Calculated properties

Within PBEsol on HSE06 geometries, the Ag-F pair (Ag_Zn–F_O) in wurtzite ZnO (P63mc) (charge +1, spin 1/2, about Cs symmetry, nucleus: Ag with 3 O at 2.05 to 2.14 Å, part of the defect and with the most spin) (remark: transition-metal guests' couplings missed their lab check; the orbital term is left out, and may be large) is found to have a ¹⁰⁷Ag isotropic hyperfine parameter A_iso of 0.53 MHz and a silver-107 anisotropic hyperfine interaction parameter b (with A∥ = a + 2b) of 21.0 MHz.